Calculated properties

Calculations on sodium vanadium trioxide (NaVO<sub>3</sub>) (space group Pc) with a fit to the RPA's screening (on r²SCAN's bands) yield an inverse range of the screening of 1.33 Å⁻¹.